First-principles data

Calculations on corundum-type titanium(III) oxide with r2SCAN+DMFT at 600 K with no U on the anions yield a DMFT optical conductivity integrated up to 0.5 eV, normalized to the band-structure value of 98 %, a DMFT-calculated visible light transmission (VLT) through a 10 nm metal layer of 71 %, a solar absorptance αs of a planar surface (DMFT) of 51.5 %, an α_DMFT(λ = 5000 nm) of 10.3 per μm, a 5000 nm optical reflectivity within DMFT of 62 % and an energy gap of the paramagnetic phase in the DMFT optical-response calculation of 0.0 eV. In experiments on it, the band gap is 0.1 eV (α, approximate value).
With r2SCAN+DMFT at 600 K with no U on the anions, we obtain for ZnTi5N6 (space group C2/m) a DMFT optical conductivity integrated up to 0.5 eV, normalized to the band-structure value of 91 %, a DMFT-calculated visible light transmission (VLT) through a 10 nm metal layer of 72 %, a solar absorptance αs of a planar surface (DMFT) of 45.7 %, an α_DMFT(λ = 5000 nm) of 44.7 per μm, a 5000 nm optical reflectivity within DMFT of 94 % and an energy gap of the paramagnetic phase in the DMFT optical-response calculation of 0.0 eV.
Calculations on LiTiO₂ (space group #141) with r2SCAN+DMFT at 600 K with no U on the anions yield a DMFT optical conductivity integrated up to 0.5 eV, normalized to the band-structure value of 77 %, a DMFT-calculated visible light transmission (VLT) through a 10 nm metal layer of 89 %, a solar absorptance αs of a planar surface (DMFT) of 47.8 %, an α_DMFT(λ = 5000 nm) of 38.4 per μm, a 5000 nm optical reflectivity within DMFT of 93 % and an energy gap of the paramagnetic phase in the DMFT optical-response calculation of 0.0 eV.
With r2SCAN+DMFT at 600 K with no U on the anions, we obtain for LaIr₂O₆ (space group #162) (remark: as a metal, which may be false) a DMFT optical conductivity integrated up to 0.5 eV, normalized to the band-structure value of 95 %, a visible light transmittance of a 10 nm film (DMFT) of 89 %, a solar absorptivity of the planar metal surface from dynamical mean-field theory of 73 %, an α_DMFT(λ = 633 nm) of 4.7 per μm, a 633 nm optical reflectivity within DMFT of 7 % and an energy gap of the paramagnetic phase in the DMFT optical-response calculation of 0.0 eV.
Calculations on Ti₃WN₄ (space group #221) with r2SCAN+DMFT at 600 K with no U on the anions yield a DMFT optical conductivity integrated up to 0.5 eV, normalized to the band-structure value of 90 %, a DMFT-calculated visible light transmission (VLT) through a 10 nm metal layer of 52 %, a solar absorptance αs of a planar surface (DMFT) of 18.3 %, an α_DMFT(λ = 5000 nm) of 79.0 per μm, a 5000 nm optical reflectivity within DMFT of 97 % and an energy gap of the paramagnetic phase in the DMFT optical-response calculation of 0.0 eV.
With r2SCAN+DMFT at 600 K with no U on the anions, we obtain for Ti5N2 (space group C2/c) a DMFT optical conductivity integrated up to 0.5 eV, normalized to the band-structure value of 99 %, a DMFT-calculated visible light transmission (VLT) through a 10 nm metal layer of 25 %, a solar absorptance αs of a planar surface (DMFT) of 45.8 %, an α_DMFT(λ = 5000 nm) of 18.7 per μm, a 5000 nm optical reflectivity within DMFT of 77 % and an energy gap of the paramagnetic phase in the DMFT optical-response calculation of 0.0 eV.
With r2SCAN+DMFT at 600 K with no U on the anions, we obtain for Sr3Ni7N4 (space group Immm) a DMFT optical conductivity integrated up to 0.5 eV, normalized to the band-structure value of 95 %, a DMFT-calculated visible light transmission (VLT) through a 10 nm metal layer of 57 %, a solar absorptance αs of a planar surface (DMFT) of 59.3 %, an α_DMFT(λ = 5000 nm) of 21.0 per μm, a 5000 nm optical reflectivity within DMFT of 73 % and an energy gap of the paramagnetic phase in the DMFT optical-response calculation of 0.0 eV.
With r2SCAN+DMFT at 600 K with no U on the anions, we obtain for Sc2Ti2N3 (space group C2/m) a DMFT optical conductivity integrated up to 0.5 eV, normalized to the band-structure value of 98 %, a DMFT-calculated visible light transmission (VLT) through a 10 nm metal layer of 34 %, a solar absorptance αs of a planar surface (DMFT) of 50.2 %, an α_DMFT(λ = 5000 nm) of 24.4 per μm, a 5000 nm optical reflectivity within DMFT of 84 % and an energy gap of the paramagnetic phase in the DMFT optical-response calculation of 0.0 eV.
Calculations on CaTaN₂ (space group #166) with r2SCAN+DMFT at 600 K with no U on the anions yield a DMFT optical conductivity integrated up to 0.5 eV, normalized to the band-structure value of 97 %, a visible light transmittance of a 10 nm film (DMFT) of 61.8 %, a solar absorptivity of the planar metal surface from dynamical mean-field theory of 50 %, an α_DMFT(λ = 633 nm) of 32.9 per μm, a 633 nm optical reflectivity within DMFT of 37 % and an energy gap of the paramagnetic phase in the DMFT optical-response calculation of 0.0 eV.
With r2SCAN+DMFT at 600 K with no U on the anions, we obtain for VReO₄ (space group #12) a DMFT optical conductivity integrated up to 0.5 eV, normalized to the band-structure value of 64 %, a visible light transmittance of a 10 nm film (DMFT) of 75.6 %, a solar absorptivity of the planar metal surface from dynamical mean-field theory of 58 %, an α_DMFT(λ = 633 nm) of 29.6 per μm, a 633 nm optical reflectivity within DMFT of 32 % and an energy gap of the paramagnetic phase in the DMFT optical-response calculation of 0.0 eV.
Calculations on Sr2FeO4 (space group I4/mmm) with r2SCAN+DMFT at 600 K with no U on the anions yield a DMFT optical conductivity integrated up to 0.5 eV, normalized to the band-structure value of 26 %, a visible light transmittance of a 10 nm film (DMFT) of 60.8 %, a solar absorptivity of the planar metal surface from dynamical mean-field theory of 76 %, an α_DMFT(λ = 633 nm) of 23.5 per μm, a 633 nm optical reflectivity within DMFT of 27 % and an energy gap of the paramagnetic phase in the DMFT optical-response calculation of 0.0 eV.
Calculations on Hf₂TiN₃ (space group #139) with r2SCAN+DMFT at 600 K with no U on the anions yield a DMFT optical conductivity integrated up to 0.5 eV, normalized to the band-structure value of 92 %, a DMFT-calculated visible light transmission (VLT) through a 10 nm metal layer of 48 %, a solar absorptance αs of a planar surface (DMFT) of 25.2 %, an α_DMFT(λ = 5000 nm) of 66.1 per μm, a 5000 nm optical reflectivity within DMFT of 96 % and an energy gap of the paramagnetic phase in the DMFT optical-response calculation of 0.0 eV.